ScMo2O6 (space group #136), (101) surface / DFT (r2SCAN) / workfunction 5.26 eV
Ni2PdP (space group #63), (021) surface, spin polarization neglected / DFT (r2SCAN) / workfunction 4.78 eV
HfZrOs2 (space group #225), (110) surface / DFT (r2SCAN) / workfunction 4.43 eV
D0a TaNi3, (001) surface, spin polarization neglected / DFT (r2SCAN) / workfunction 4.86 eV
MgRh3 (space group #221), (111) surface / DFT (r2SCAN) / workfunction 4.55 eV
D022 hafnium trialuminide, (101) surface / DFT (r2SCAN) / workfunction 4.37 eV
Ti4Ta2Nb5 (space group #2), (11-2) surface / DFT (r2SCAN) / workfunction 4.41 eV
Pd3Ag4 (space group Immm), (001) surface / DFT (r2SCAN) / workfunction 4.51 eV
RbAg3Sb2 (space group #12), (20-1) surface / DFT (r2SCAN) / workfunction 3.87 eV
Hf5CuPb3 (space group P63/mcm), (10-10) surface / DFT (r2SCAN) / workfunction 4.33 eV
Sr2Pt4Si2As (space group #119), (110) surface / DFT (r2SCAN) / workfunction 3.73 eV
CaGaN (space group #129), (110) surface / DFT (PBEsol) / workfunction 3.40 eV
TiNi2Cu (space group #59), (102) surface, spin polarization neglected / DFT (r2SCAN) / workfunction 4.45 eV
ZrRh (space group #63), (010) surface / DFT (r2SCAN) / workfunction 3.88 eV
CoPt3Si8 (space group Pm-3m), (100) surface, no spin / DFT (LDA) / workfunction 5.11 eV
Hf3Se2 (space group #139), (001) surface / r²SCAN+D4 / workfunction 3.93 eV
LaMoGe3 (space group #194), (10-10) surface / DFT (r2SCAN) / workfunction 3.92 eV
La6Au2N (space group P21/c), (10-3) surface / DFT (r2SCAN) / workfunction 2.82 eV
Nb6RhAu (space group Pm-3), (211) surface / DFT (r2SCAN) / workfunction 3.98 eV
NdCoSi2 (space group #63), (101) surface, spin polarization neglected / DFT (r2SCAN) / workfunction 3.85 eV
PrCo2Ge2 (space group I4/mmm), (001) surface, no spin / DFT (r2SCAN) / workfunction 2.03 eV
Ba2Pd5Sn3 (space group #72), (211) surface / DFT (r2SCAN) / workfunction 3.40 eV
Nb2SnB (space group #194), (10-10) surface / DFT (r2SCAN) / workfunction 4.13 eV
D019 MoRh3, (10-10) surface / DFT (r2SCAN) / workfunction 4.82 eV
tantalum monoboride (space group #63), (130) surface / r²SCAN+rVV10 / workfunction 4.76 eV [observed: TaB (Cmcm): work function 2.89 eV]
Mg2NiGe2 (space group C2/m), (20-1) surface, no spin / DFT (r2SCAN) / workfunction 3.59 eV
Th3Si2S (space group #71), (105) surface / DFT (r2SCAN) / workfunction 3.08 eV
HfTi2Ge (space group Cmcm), (010) surface / DFT (PBEsol) / workfunction 3.33 eV
Ni2ZnP (space group #62), (210) surface, spin polarization neglected / DFT (r2SCAN) / workfunction 4.99 eV
Ru2WSi (space group I4/mmm), (101) surface / DFT (r2SCAN) / workfunction 5.19 eV
Fe5Co6Al (space group #71), (100) surface / DFT (r2SCAN) / workfunction 4.87 eV
Ti3Si (space group #86), (310) surface / DFT (r2SCAN) / workfunction 3.65 eV